Calculated properties

## MgPb3O4 (No. 99)
LDA results
theoretical band gap: 1.38 eV

## Ge3SO6 (No. 63)
HSE06@PBE results
theoretical band gap: 3.94 eV

## CoBiTe (P2/m), +2.4% uniaxial strain along [100], other dimensions held
LDA results
theoretical band gap: 0.00 eV

## LiNbO3 (No. 12), -0.8% uniaxial strain along [100]
PBEsol results
theoretical band gap: 3.57 eV
observed: unstrained LiNbO3 (trigonal, R3c): band gap = 4.0 eV

## LaCo2As2 (No. 139), -1.5% biaxial strain in the (001) plane
LDA results
theoretical band gap: 0.00 eV

## In2PAs (No. 166)
PBE results
theoretical band gap: 0.00 eV

## CaZrFe4 (F-43m)
PBE results
theoretical band gap: 0.00 eV

## Na3Sb (No. 25), at 1 GPa
PBEsol results
theoretical band gap: 0.00 eV
observed: Na3Sb (α, P63/mmc) at ambient pressure: band gap = 1.1 eV

## GeBi2Te4, sheet
HSE06@PBE results
theoretical band gap: 1.40 eV

## KLaZr2Se6 (No. 123)
HSE06 results
remark: doubtful: the step to a band edge, which was taken from another method's bands, may not hold here
theoretical band gap: 0.44 eV

## Cu8O2SeS (No. 216), -2% biaxial strain in the (001) plane
rev-vdW-DF2 results
theoretical band gap: 0.98 eV

## GeSi5C2 (No. 160), +2% biaxial strain in the (0001) plane
GFN1-xTB (tight binding) results
remark: doubtful: it relaxed to a cell whose proportions differ from the given one's by over 8%
theoretical band gap: 0.13 eV

## GeSiN2O (No. 9), +1.5% biaxial strain in the (010) plane
PBEsol results
theoretical band gap: 3.56 eV

## Li4SnH4 (No. 87), on the lattice of Li4VH4
revPBE results
theoretical band gap: 0.00 eV

## SnSi6C (No. 8)
vdW-DF-cx results
theoretical band gap: 0.00 eV

## tetragonal ZrOS (P4/nmm), -2.4% biaxial strain in the (110) plane
PBEsol results
theoretical band gap: 0.50 eV